First-principles data

Formula	Space group	Method	Result
Hf₂ON₂	#11	r2SCAN with spin–orbit coupling	SOC-induced valence-band spin splitting 0.00 meV; valence-band spin-splitting coefficient α 0.00 eV Å; conduction-band spin splitting 0.00 meV; linear spin-splitting coefficient of the conduction band 0.00 eV Å
NaAlGeSe3	P21/m	r2SCAN with spin–orbit coupling	SOC-induced valence-band spin splitting 0.00 meV; valence-band spin-splitting coefficient α 0.00 eV Å; conduction-band spin splitting 0.00 meV; linear spin-splitting coefficient of the conduction band 0.00 eV Å
yttrium nitrate	#14	r2SCAN with spin–orbit coupling	SOC-induced valence-band spin splitting 0.00 meV; valence-band spin-splitting coefficient α 0.00 eV Å; conduction-band spin splitting 0.00 meV; linear spin-splitting coefficient of the conduction band 0.00 eV Å
Pb4Hf2Sb2O13	Imm2	r2SCAN with spin–orbit coupling	SOC-induced valence-band spin splitting 5 meV; valence-band spin-splitting coefficient α 0.16 eV Å; conduction-band spin splitting 0.00 meV
α-NaFeO2-type SrHfN₂	-	r2SCAN with spin–orbit coupling	SOC-induced valence-band spin splitting 0.00 meV; valence-band spin-splitting coefficient α 0.00 eV Å; conduction-band spin splitting 0.00 meV; linear spin-splitting coefficient of the conduction band 0.00 eV Å
KTe2O6	C2/m	r2SCAN with spin–orbit coupling	SOC-induced valence-band spin splitting 0.00 meV; valence-band spin-splitting coefficient α 0.00 eV Å; conduction-band spin splitting 0.00 meV; linear spin-splitting coefficient of the conduction band 0.00 eV Å
La₃CuO₂S₃	#62	r2SCAN with spin–orbit coupling	SOC-induced valence-band spin splitting 0.00 meV; valence-band spin-splitting coefficient α 0.00 eV Å; conduction-band spin splitting 0.00 meV; linear spin-splitting coefficient of the conduction band 0.00 eV Å
Pb₃TeO₆	#148	r2SCAN with spin–orbit coupling	SOC-induced valence-band spin splitting 0.00 meV; valence-band spin-splitting coefficient α 0.00 eV Å; conduction-band spin splitting 0.00 meV; linear spin-splitting coefficient of the conduction band 0.00 eV Å
magnesium orthotellurate	#146	r2SCAN with spin–orbit coupling	SOC-induced valence-band spin splitting 6 meV; conduction-band spin splitting 0.00 meV
Cs₂SiTe₂Se	#12	r2SCAN with spin–orbit coupling	SOC-induced valence-band spin splitting 0.00 meV; valence-band spin-splitting coefficient α 0.00 eV Å; conduction-band spin splitting 0.00 meV; linear spin-splitting coefficient of the conduction band 0.00 eV Å
NaBa₂AmO₆	#225	r2SCAN with spin–orbit coupling	SOC-induced valence-band spin splitting 0.00 meV; valence-band spin-splitting coefficient α 0.00 eV Å; conduction-band spin splitting 0.00 meV; linear spin-splitting coefficient of the conduction band 0.00 eV Å
Na₂AgScF₆	#146	r2SCAN with spin–orbit coupling	SOC-induced valence-band spin splitting 23 meV; valence-band spin-splitting coefficient α 0.12 eV Å; conduction-band spin splitting 0.00 meV
calcium monophosphide	#189	r2SCAN with spin–orbit coupling	SOC-induced valence-band spin splitting 0.00 meV; conduction-band spin splitting 0.00 meV
C₁₀H₁₀Cl₂	#4	r2SCAN with spin–orbit coupling	SOC-induced valence-band spin splitting 0.00 meV; conduction-band spin splitting 1 meV
TlAgTeF6	P3	r2SCAN with spin–orbit coupling	SOC-induced valence-band spin splitting 150 meV; conduction-band spin splitting 26 meV
hafnium pyrophosphate	#14	r2SCAN with spin–orbit coupling	SOC-induced valence-band spin splitting 0.00 meV; valence-band spin-splitting coefficient α 0.00 eV Å; conduction-band spin splitting 0.00 meV; linear spin-splitting coefficient of the conduction band 0.00 eV Å
BaAuSF	#67	r2SCAN with spin–orbit coupling	SOC-induced valence-band spin splitting 0.00 meV; valence-band spin-splitting coefficient α 0.00 eV Å; conduction-band spin splitting 0.00 meV; linear spin-splitting coefficient of the conduction band 0.00 eV Å
Ca3AlP3	P21/c	r2SCAN with spin–orbit coupling	SOC-induced valence-band spin splitting 0.00 meV; valence-band spin-splitting coefficient α 0.00 eV Å; conduction-band spin splitting 0.00 meV; linear spin-splitting coefficient of the conduction band 0.00 eV Å
C₁₄H₁₈Cl₂N₂Pd	#2	r2SCAN with spin–orbit coupling	SOC-induced valence-band spin splitting 0.00 meV; valence-band spin-splitting coefficient α 0.00 eV Å; conduction-band spin splitting 0.00 meV; linear spin-splitting coefficient of the conduction band 0.00 eV Å
TiSeO₃F₂	#14	r2SCAN with spin–orbit coupling	SOC-induced valence-band spin splitting 0.00 meV; valence-band spin-splitting coefficient α 0.00 eV Å; conduction-band spin splitting 0.00 meV; linear spin-splitting coefficient of the conduction band 0.00 eV Å
NASICON-type rubidium zirconium phosphate	-	r2SCAN with spin–orbit coupling	SOC-induced valence-band spin splitting 0.00 meV; valence-band spin-splitting coefficient α 0.00 eV Å; conduction-band spin splitting 0.00 meV; linear spin-splitting coefficient of the conduction band 0.00 eV Å
Cs₂PbHgF₆	#225	r2SCAN with spin–orbit coupling	SOC-induced valence-band spin splitting 0.00 meV; valence-band spin-splitting coefficient α 0.00 eV Å; conduction-band spin splitting 0.00 meV; linear spin-splitting coefficient of the conduction band 0.00 eV Å
Ag₃PdSc₃O₈	#12	r2SCAN with spin–orbit coupling	SOC-induced valence-band spin splitting 0.00 meV; valence-band spin-splitting coefficient α 0.00 eV Å; conduction-band spin splitting 0.00 meV; linear spin-splitting coefficient of the conduction band 0.00 eV Å
Na₂SrThO₄	#10	r2SCAN with spin–orbit coupling	SOC-induced valence-band spin splitting 0.00 meV; valence-band spin-splitting coefficient α 0.00 eV Å; conduction-band spin splitting 0.00 meV; linear spin-splitting coefficient of the conduction band 0.00 eV Å